{"formula": "gaseous CBrI2", "case": "name: bromodiiodomethyl radical", "xc": "ωB97X-D3(BJ)", "C-Br distance [Å]": 1.851, "C-I distance (center to ligand) [Å]": 2.039, "Br-C-I angle [degrees]": 119, "I-C-I angle [degrees]": 120}
{"formula": "gaseous CBr", "xc": "PBE0-D3(BJ)", "C-Br distance (centre to ligand) [Å]": 1.812, "intrinsic atomic orbital charge on the central C [e]": -0.24, "Bader charge on the central C [e]": -0.01}